According to r2SCAN0, monoclinic lithium trifluoroberyllate (LiBeF3) in P21/c, monoclinic has an average volume per atom of 9.1 Å3/atom. At the DFT (r2SCAN) level, hexagonal SrGaGe in P63/mmc, hexagonal shows an average volume per atom of 24.8 Å3/atom.